DFT results

formula	symmetry	functional	remark	result
nickel gallium antimonide Ni6GaSb	P4/mmm	DFT-r2SCAN	metallic, and in good metals electrons carry most of the heat	ratio of bulk modulus to shear modulus 2.23; longitudinal sound velocity 5.72 km/s; transverse sound velocity 3.03 km/s; average sound velocity 3.38 km/s; Debye temperature 443 K; minimal lattice thermal conductivity (k_min) 1.3 W m-1 K-1
scotlandite (lead sulfite)	-	DFT-HSE06	-	calculated band gap E_g 4.44 eV
intermetallic Ti3Zn	Pmmn	DFT-r2SCAN	-	electric field gradient V_zz at Zn 1.06 ×10²¹ V/m²; EFG asymmetry parameter η at the Zn site 0.74; magnitude of the Zn quadrupole coupling constant 3.13 MHz; highest Zn NQR frequency 0.863 MHz
C24H24I2S2Si2	P-1	DFT-HSE06	-	calculated band gap E_g 1.75 eV